r²SCAN run on amorphous GeAsSe (atomic ratio Ge:As:Se = 42:27:31) (remark: a learned potential made the glass) finished: static dielectric constant = 20.701
r²SCAN run on amorphous SiCN:H (47 at.% Si, 30 at.% C, 17 at.% N and 6 at.% H, 2.497 g/cm3) (remark: a learned potential made the glass) finished: static dielectric constant = 10.150
r²SCAN run on amorphous Al20.1Hf13.8Y3.4O62.8 (remark: a learned potential made the glass) finished: static dielectric constant = 13.843
r²SCAN run on amorphous La23.3Al19.9O40.9N15.9 (remark: a learned potential made the glass) finished: static dielectric constant = 20.201
r²SCAN run on amorphous lanthanum scandium aluminum hafnium oxynitride (La0.42Sc0.29Al0.16Hf0.13O1.299N0.177) (remark: a learned potential made the glass) finished: static dielectric constant = 20.048
r²SCAN run on amorphous Si33.8Al7.4O18.8N40 (remark: a learned potential made the glass) finished: static dielectric constant = 7.701
r²SCAN run on amorphous Hf50Y31Zr19 oxide (remark: a learned potential made the glass) finished: static dielectric constant = 21.417
r²SCAN run on amorphous Sn20.9Ga9Zn7.5O62.7 (remark: a learned potential made the glass) finished: static dielectric constant = 13.478
r²SCAN run on amorphous Hf63Ti19Al18 oxide (remark: a learned potential made the glass) finished: static dielectric constant = 20.541
r²SCAN run on amorphous Si20.1B7.2La5Y3.6O64 (remark: a learned potential made the glass) finished: static dielectric constant = 7.850
r²SCAN run on amorphous Si20.1B8.6Ca6.7Al1.9O62.7 (remark: a learned potential made the glass) finished: static dielectric constant = 5.667
r²SCAN run on amorphous Si21.3Ca18.1O60.6 (remark: a learned potential made the glass) finished: static dielectric constant = 8.040
r²SCAN run on amorphous Ta19.9La6.9Hf4.4O68.8 (remark: a learned potential made the glass) finished: static dielectric constant = 20.250
r²SCAN run on amorphous Hf47Zr31Ti22 oxide (remark: a learned potential made the glass) finished: static dielectric constant = 22.497
r²SCAN run on amorphous Si28.3Mg7.5O64.2 (remark: a learned potential made the glass) finished: static dielectric constant = 4.928
r²SCAN run on amorphous Si53Ge30Al17 oxide (remark: a learned potential made the glass) finished: static dielectric constant = 4.883
r²SCAN run on amorphous GeS (atomic ratio Ge:S = 38:62) (remark: a learned potential made the glass) finished: static dielectric constant = 8.511
r²SCAN run on amorphous SiC0.818 (2.680 g/cm3) (remark: a learned potential made the glass) finished: static dielectric constant = 14.551
r²SCAN run on amorphous Si15.6B11Ca6.1Y5.3O61.9 (remark: a learned potential made the glass) finished: static dielectric constant = 7.423
r²SCAN run on amorphous Si:H (81 at.% Si and 19 at.% H, 2.269 g/cm3) (remark: a learned potential made the glass) finished: static dielectric constant = 14.828
r²SCAN run on amorphous Ta19.3Si5.4Hf3.6Ti1.8O69.9 (remark: a learned potential made the glass) finished: static dielectric constant = 14.137
r²SCAN run on amorphous Al22.1Ca16.6Ge3.8O57.4 (remark: a learned potential made the glass) finished: static dielectric constant = 9.138
r²SCAN run on amorphous Ta26.9Nb1.7O71.4 (remark: a learned potential made the glass) finished: static dielectric constant = 19.642
r²SCAN run on amorphous Al29.7Si6.1Na4.9O59.3 (remark: a learned potential made the glass) finished: static dielectric constant = 8.061
r²SCAN run on amorphous GeAsSbTe (atomic ratio Ge:As:Sb:Te = 42:17:10:31) (remark: a learned potential made the glass) finished: static dielectric constant = 30.329
r²SCAN run on amorphous Hf21.1La8Si5.5O65.3 (remark: a learned potential made the glass) finished: static dielectric constant = 17.265
r²SCAN run on amorphous Si19.8B14.4Al1.8O64 (remark: a learned potential made the glass) finished: static dielectric constant = 3.805
r²SCAN run on amorphous InAsSe (atomic ratio In:As:Se = 17:29:54) (remark: a learned potential made the glass) finished: static dielectric constant = 15.878
r²SCAN run on amorphous Hf28.3Sr7.5O64.2 (remark: a learned potential made the glass) finished: static dielectric constant = 17.841
r²SCAN run on amorphous Zn20.4Sn13.1W5O61.5 (remark: a learned potential made the glass) finished: static dielectric constant = 13.844
r²SCAN run on amorphous GeAsS (atomic ratio Ge:As:S = 34:35:31) (remark: a learned potential made the glass) finished: static dielectric constant = 14.811
r²SCAN run on amorphous Hf16.3Zr11.7Si5.3O66.7 (remark: a learned potential made the glass) finished: static dielectric constant = 18.179